| Compound | Method | Remark | Total dielectric constant (electronic + ionic) |
|---|---|---|---|
| amorphous (ZnO)₀.₅₉₅(Ga₂O₃)₀.₁₉(SnO₂)₀.₂₁₄ | r2SCAN | a learned potential made the glass | 13.5 |